* BaCaRuGaO6 (No. 216): SevenNet-l3i5 (machine-learned potential) (remark: not the ground state) enthalpy of formation -1.91 eV per atom
* CdZrO3 (No. 167): MACE-MPA-0 (machine-learned potential) lowest zone-center optical phonon frequency (negative if imaginary) -88.38 cm⁻¹
* NaTl2TaSe4 (I-42m): HSE06 computed Eg^dir 2.502 eV, hole effective mass (harmonic mean over directions) 0.453 m_e
* Fe4Co8Al3Si (No. 221): PET-OMat-S (machine-learned potential) compression modulus 204 GPa
* In2GaBNP3 (No. 1), biaxial ε∥ = -1%, (010) plane: GW (G0W0@r2SCAN) computed Eg^dir 0.681 eV
* NbTa3Co7Cu (No. 156), [1-100], [0001] shear strain component = +1.5%: PBEsol D(E) averaged from about 0.4 eV below to about 0.4 eV above EF 1.345 states/eV per atom, DOS spin polarization near EF -7.88 %, maximum local spin moment 0.762 μ_B, E(ε) − E(0) 0.592 meV per atom, shear stress component 1.035 GPa
* Nb2WSi3C6 (No. 156): v2-sregTM computed band gap Eg 0.00 eV
* Rb4K8SbAsBi2 (Imm2), at 4 GPa: PBE0 computed band gap Eg 1.56 eV
* C9F5N (P-1): r2SCAN+D3(BJ) computed Eg^dir 2.910 eV
* CoPd2Ni9 (No. 139), ordered I4/mmm structure with 67% unlike-atom pairs: PBEsol net spin moment 0.67 μB per atom
* MoPt4Ni3 (No. 139), under 4.5 GPa pressure: r2SCAN dilatation ΔV/V -1.663 %
* Li2Sc2SiS6 (No. 9): HSE06 average volume per atom 21.9 Å³/atom
* TiSHCl (No. 160): SevenNet-l3i5+D3(BJ) (machine-learned potential) enthalpy of formation -1.23 eV per atom
* C6NH6Br3 (No. 11), biaxial ε∥ = -3%, (001) plane: HSE06@PBE computed band gap Eg 4.44 eV
* Pb2STe (No. 160): r2SCAN average volume per atom 30.5 Å³/atom
* RbKIn2P2O (No. 107): r2SCAN average volume per atom 24.1 Å³/atom
* RhPtAgAl (No. 216), under 10 GPa pressure: HSE06 computed band gap Eg 0.00 eV
* Au2CuAs (No. 123): MS0 (remark: doubtful) mean carrier speed at the Fermi energy 8.093 10⁵ m/s
* Zn2Cd3SSe4 (Imm2): PBEsol computed Eg^dir 0.776 eV
* KNa4I5 (No. 71): HISS+SOC computed band gap Eg 4.62 eV
* Fe2CoPt2Ni3 (No. 47), under 8 GPa pressure: revTPSS net spin moment 1.32 μB per atom
* Mn3Fe3PtCo (No. 99): PBEsol (remark: doubtful) computed band gap Eg 0.00 eV
* C7H5IO2 (No. 4), under 4.5 GPa pressure: LDA computed Eg^dir 1.620 eV
* Co2Ni3Al3 (No. 38), under 10 GPa pressure: PBEsol net spin moment 0.12 μB per atom
* NaLaO2 (No. 141): QSGW computed Eg^dir 6.114 eV
* MgY2Pd3 (No. 123): PBEsol (remark: doubtful: the k-mesh, or the interpolation on it, may be too coarse) D(E) averaged from about 0.2 eV below to about 0.2 eV above EF 0.478 states/eV per atom
* Ru4IrRhSi2 (No. 115), fixed Fe4IrRhSi2 cell: HSE06 net spin moment 0.98 μB per atom
* NpCuSbO (No. 129), [110], [001] shear strain component = +3.6%: WC net spin moment 0.82 μB per atom
* SbGaH6 (No. 225): HSE06 (remark: doubtful: it includes the strain energy of another functional's geometry) enthalpy of formation 0.39 eV per atom
* In2Ga2ZnCuO8 (No. 6), uniaxial strain ∥ [010]: -1%: r2SCAN lattice parameter a 5.852 Å, b-axis length 3.330 Å, c lattice constant 8.598 Å, density 6.373 g cm⁻³, average nearest-neighbour interatomic distance 1.973 Å, shortest O–neighbor distance in the first coordination shell 1.919 Å
* HfZrN2 (P-6m2), started as P3m1: PBEsol D(E) averaged from about 0.2 eV below to about 0.2 eV above EF 0.261 states/eV per atom, ΔE (vs. P-6m2 phase) 0.02 meV per atom
* Na3Ba3Sb2Bi (No. 189): r2SCAN (remark: without LO-TO splitting) ω_max(Γ) 172 cm⁻¹